DFT results

compound & case & functional & remark & result \\
\hline
gaseous MoHCl4 & name: tetrachlorohydridomolybdenum & B2GP-PLYP-D3(BJ)//ωB97X-D3(BJ) & not checked against measurements & vertical ionization energy 8.51 eV; adiabatic ionization energy (the cation is rearranged) 8.22 eV; vertical electron affinity 2.72 eV; adiabatic electron affinity 3.39 eV; anion vertical detachment energy 3.74 eV \\
gaseous IrCl3Br & name: bromotrichloroiridium & r2SCAN-D4//ωB97X-D3(BJ) & not checked against measurements; a ground state's spin is unsure & vertical ionization energy 9.90 eV; adiabatic ionization energy 9.03 eV; vertical electron affinity 3.90 eV; adiabatic electron affinity 4.13 eV \\
gaseous Fe(chd)(CO)2 & name: dicarbonyl(1,3-cyclohexadiene)iron & B2GP-PLYP-D3(BJ)//ωB97X-D3(BJ) & not checked against measurements; the double hybrid and the other functionals disagree; a ground state's spin is unsure; spin-contaminated & vertical ionization energy 8.16 eV; adiabatic electron affinity 0.86 eV \\
gaseous SnF3(NH2) & name: amidotrifluorotin & CCSD(T)//ωB97X-D3(BJ) & not checked against measurements & vertical ionization energy 11.60 eV; adiabatic ionization energy 10.53 eV; vertical electron affinity 0.66 eV; adiabatic electron affinity 1.64 eV; anion vertical detachment energy 3.30 eV \\
gaseous GeH2(OH2) & name: aquadihydridogermanium & B2GP-PLYP-D3(BJ)//ωB97X-D3(BJ) & not checked against measurements & vertical ionization energy 8.42 eV; adiabatic ionization energy 7.64 eV; adiabatic electron affinity (the anion is in loosely held pieces) 0.96 eV; anion vertical detachment energy (the anion is in loosely held pieces) 1.46 eV \\
gaseous Ru(Me-amd) & name: (N,N'-dimethylacetamidinato)ruthenium & PBE0-D3(BJ)//ωB97X-D3(BJ) & not checked against measurements; a ground state's spin is unsure; not a one-electron transition, so may not be a spectrum's first strong band & vertical ionization energy 6.23 eV \\
gaseous HfI4 & name: hafnium tetraiodide & CCSD(T)//ωB97X-D3(BJ) & not checked against measurements & vertical ionization energy 9.46 eV; adiabatic ionization energy 9.36 eV; adiabatic electron affinity 1.55 eV \\
gaseous MoMe(CO)2 & name: dicarbonyl(methyl)molybdenum & r2SCAN-D4//ωB97X-D3(BJ) & not checked against measurements & vertical ionization energy 7.50 eV; adiabatic ionization energy 7.29 eV; vertical electron affinity 1.22 eV \\
gaseous SH(OMe) & name: hydrido(methoxo)sulfur & CCSD(T)//ωB97X-D3(BJ) & not checked against measurements & vertical ionization energy 9.61 eV; adiabatic ionization energy 8.89 eV; adiabatic electron affinity 0.19 eV; anion vertical detachment energy 2.18 eV \\
gaseous GeH(OMe) & name: hydrido(methoxo)germanium & r2SCAN-D4//ωB97X-D3(BJ) & not checked against measurements & vertical ionization energy 9.17 eV; adiabatic ionization energy 8.60 eV; vertical electron affinity 0.56 eV; adiabatic electron affinity 0.78 eV; anion vertical detachment energy 0.91 eV \\
gaseous Al(NMe3) & name: (trimethylamine)aluminium & CCSD(T)//ωB97X-D3(BJ) & not checked against measurements & vertical ionization energy 4.70 eV; adiabatic ionization energy 4.63 eV \\
gaseous Fe(OAc)2 & name: bis(acetato)iron & ωB97M-V//ωB97X-D3(BJ) & not checked against measurements & vertical ionization energy 8.81 eV; adiabatic ionization energy 8.29 eV; vertical electron affinity 0.27 eV; adiabatic electron affinity (the anion is rearranged) 0.90 eV; anion vertical detachment energy (the anion is rearranged) 2.16 eV \\